Simulation summary

InGaZnO4 (amorphous, quench rate = 270 K/ps), O atom (bonded to 2 In and 2 Zn at 2.05 to 2.16 Å), quenched structure 4, no defects; LAK on r2SCAN geometries (remark: such values missed their lab check; a learned potential made the glass); quadrupole coupling C_Q of ¹⁷O: 3.18 MHz